First-principles data

Within DFT (PBE), the (001) surface of ε-FeSi (P213) (11.2 Å film) (remark: doubtful) is found to have a surface energy of 2.39 J/m2.

Within DFT (PBE), a (11-20)-oriented surface of Al2CS (P3m1) (6.9 Å slab) (remark: doubtful: it includes the strain energy of another functional's geometry) is found to have a surface energy of 1.09 J/m2.

A (10-11)-oriented surface of strontium aluminum silicide (SrAl2Si2) (P-3m1) (9.7 Å slab) was studied in r2SCAN meta-GGA (remark: doubtful: it includes the strain energy of another functional's geometry), where its surface energy equals 0.63 J/m2.

Within DFT (PBE), a (11-20)-oriented surface of cesium palladium carbide (Cs2PdC2) (P-3m1) (5.8 Å slab) is found to have a surface energy of 0.14 J/m2.

Within PET-MAD-S 1.6 (machine-learned potential), the (100) surface of Mo2Ga5 (P4/mbm) (13.7 Å film) is found to have a surface energy of 1.65 J/m2.

Within SevenNet-l3i5 (machine-learned potential), the (11-20) surface of ZnHgTe2 (R3m) (11.3 Å film) is found to have a surface energy of 0.11 J/m2.

Within DFT (PBEsol), a (101)-oriented surface of ruthenium nickel silicide (RuNiSi4) (P4/mmm) (9.5 Å slab) is found to have a surface energy of 1.39 J/m2.

Within optB88-vdW, a (001)-oriented surface of monoclinic HfO2 (5.2 Å slab) is found to have a surface energy of 1.73 J/m2.

Within DFT (PBEsol), the (110) surface of HfTiGe2Si2 (F222) (8.7 Å film) (remark: doubtful: it includes the strain energy of another functional's geometry) is found to have a surface energy of 2.05 J/m2.

Within EAM (force field), a (100)-oriented surface of W-Re compound W4Re (C2/m) (12.9 Å slab) is found to have a surface energy of 2.92 J/m2.

Within BLYP, a (001)-oriented surface of nickel hydride (NiH) (Fm-3m) (11.2 Å slab) is found to have a surface energy of 0.94 J/m2.

Within PET-OMat-S (machine-learned potential), the (001) surface of MoCrSi2 (P21) (9.4 Å film) is found to have a surface energy of 2.14 J/m2.

A (100)-oriented surface of LaNiBN (P4/nmm) (7.5 Å slab) was studied in MACE-MPA-0 (machine-learned potential), where its surface energy equals 1.37 J/m2.

Within PET-OMat-S (machine-learned potential), the (100) surface of Ni2AlAs (Pmn21) (7.0 Å film) is found to have a surface energy of 1.39 J/m2.

Within DFT (PBE), a (0001)-oriented surface of hexagonal La2O3 (P-3m1) (18.5 Å slab) is found to have a surface energy of 0.63 J/m2.

Within DFT-LDA, the (110) surface of ZrSi2 (Cmcm) (7.1 Å film) (remark: doubtful: it includes the strain energy of another functional's geometry) is found to have a surface energy of 2.17 J/m2.